Computed values

## Ir3RhAl4 in I4/mmm, Zn substituting for Al, 1 in 16
r2SCAN results
substitutional energy: 0.92 eV

## Ag2IrF6 in P-31m, lead atom occupying a silver lattice site, 1 out of 6
LDA results
remark: doubtful: it includes the strain energy of another functional's geometry
substitutional energy: -3.21 eV

## Li2PbSnS2Se2 in C2, phosphorus atom occupying a sulfur lattice site, 1 out of 8
PBEsol results
substitutional energy: 2.39 eV

## Ti2RhPtCu2Al2 in P-4m2, silver atom occupying a platinum lattice site, 1 out of 4
r²SCAN+SOC results
substitutional energy: 2.41 eV

## SrSiO3 in P-1, lutetium atom occupying a strontium lattice site (site 3 of 3), 1 out of 6
mBEEF results
remark: doubtful: it includes the strain energy of another functional's geometry
substitutional energy: 2.06 eV

## CaPdF4 in I4/mcm, strontium atom occupying a calcium lattice site, 1 out of 4
PET-OMat-S (machine-learned potential) results
substitutional energy: -0.12 eV

## Nb2ZnAl3 in P6_3/mmc, nickel atom occupying a zinc lattice site, 1 out of 6
WC results
remark: doubtful: it includes the strain energy of another functional's geometry
substitutional energy: -1.49 eV

## La3GaO6 in Cmc2_1, sulfur atom occupying an oxygen lattice site (site 1 of 4), 1 out of 24
r²SCAN+rVV10 results
substitutional energy: 2.74 eV